First-principles data

compound  symmetry  case  method  computed smallest direct gap [eV]
Al$_{2}$GaNP$_{2}$ (100)  I-4m2  d$_{slab}$ = 3.7 Å  HSE06@PBE  2.281